Simulation summary

According to Tersoff (force field), Ge3Si [Pmma] (-1.5% biaxial strain in the (010) plane) has a strain-induced change in total energy of 5.875 meV atom⁻¹ and a mean in-plane stress (negative in compression) of -2.927 GPa.

At the PBEsol level, Ba2GeO4 [I4/mmm] (+2% uniaxial strain along [001]) shows a lowest q = 0 optical phonon frequency ν_opt (minus sign if imaginary) of 100.1 cm^-1.

According to PBEsol, tetragonal MgK2GeS4 [I-42m] (remark: doubtful) has a reciprocal of the direction-averaged inverse hole effective mass of 1.014 m₀.

According to HSE06, rhombohedral Cu3Se2 [R32] has a mean density of states in a window of roughly ±0.2 eV centred on EF of 0.662 states/eV per atom.